DFT results

Calculations on TiMoPtNi (#47) with DFT (PBEsol) yield a phonon-limited resistivity at 300 K of 15.3 μΩ cm.
Calculations on Ca$_{3}$ZnAl$_{3}$Sn$_{2}$ (#189) with DFT (r2SCAN) yield a phonon-limited resistivity at 300 K of 49.8 μΩ cm.
With DFT (PBEsol), we obtain for MoB$_{3}$ (#166) a phonon-limited resistivity at 300 K of 18.7 μΩ cm.
Calculations on TiPdZn$_{2}$ (#216) with DFT (PBEsol) yield a phonon-limited resistivity at 300 K of 50.4 μΩ cm.
With DFT (PBEsol), we obtain for CaMgPd$_{2}$Al$_{2}$ (#164) a phonon-limited resistivity at 300 K of 14.3 μΩ cm.
Calculations on La$_{2}$GaSi (#26) with DFT (PBEsol) yield a phonon-limited resistivity at 300 K of 90.5 μΩ cm.
With DFT (PBEsol), we obtain for LaNiZnGa (#160) a phonon-limited resistivity at 300 K of 76.6 μΩ cm.
With DFT (PBEsol), we obtain for ZrNbSi (#46) (in the ZrWSi lattice) a phonon-limited resistivity at 300 K of 25.4 μΩ cm.
Calculations on TiMo3Ga2C2 (P3m1) with DFT (r2SCAN) yield a phonon-limited resistivity at 300 K of 37.1 μΩ cm.
With DFT (PBEsol), we obtain for Ti3N (Cmmm) (on the lattice of Ti3O) a phonon-limited resistivity at 300 K of 26.2 μΩ cm.
With DFT (PBEsol), we obtain for RuAl$_{5}$ (#164) a phonon-limited resistivity at 300 K of 6.0 μΩ cm.
With DFT (PBEsol), we obtain for VMoSi$_{2}$ (#25) a phonon-limited resistivity at 300 K of 20.1 μΩ cm.